DFT results

H-covered Si(100)-(2×1) at 1 ML (one H per dimer atom), reaction Si-H* + SiH3(NiPr2) → Si-SiH3* + HNiPr2 (ligand exchange on a hydrogen-ended surface), 1.18 nm² surface cell
functional: transition-state theory on ωB97M-V//r2SCAN+rVV10 with a CCSD(T) cluster correction
remark: not checked against measurements
log₁₀ of the first-order rate constant for reaction from the adsorbed state, in s⁻¹, at 100 °C: -3.8
log₁₀ of the first-order rate constant for reaction from the adsorbed state, in s⁻¹, at 200 °C: -0.4
log₁₀ of the first-order rate constant for reaction from the adsorbed state, in s⁻¹, at 300 °C: 1.8
log₁₀ of the first-order rate constant for reaction from the adsorbed state, in s⁻¹, at 400 °C: 3.3

α-cristobalite SiO2(101) terminated by 4.9 non-geminal single silanol groups per nm², reaction O-Sn(NMe2)3* → O-Sn(NMe2)(NMeCH2)* + HNMe2 (hydrogen transfer between ligands; following O-H* + Sn(NMe2)4 → O-Sn(NMe2)3* + HNMe2; the grafted Sn is bonded to one O of the surface), 1.63 nm² surface cell
functional: transition-state theory on RPBE//r2SCAN+rVV10
remark: not checked against measurements; a lower path may exist
common logarithm of the reaction rate constant over the barrier (s⁻¹) at T = 100 °C: -15.5
common logarithm of the reaction rate constant over the barrier (s⁻¹) at T = 200 °C: -9.6
common logarithm of the reaction rate constant over the barrier (s⁻¹) at T = 300 °C: -5.8
common logarithm of the reaction rate constant over the barrier (s⁻¹) at T = 400 °C: -3.1